Simulation summary

PBEsol ΔSCF on r²SCAN+rVV10 geometries gives a C atom (in C6H10; bonded to 2 C, and to Si of the surface) of reacted 3-hexyne (inserted into a surface Si-O bond) on dehydrated amorphous SiO₂ with strained, exposed Si sites and 1.4 free OH/nm² (adsorbate coverage of 0.69 per nm²) (remark: its lab check passed, but had no case like this; one small patch, and a learned potential made the glass; the surface is metastable, as it has a lower form; other products may be lower) a C 1s binding energy (referenced to the vacuum level of the adsorbate-free surface, calibrated to one measured line) of 289.46 eV.